NaCa₂ScO₄ [Cm] by r2SCAN+rVV10 → volume per atom 12.5 Å3/atom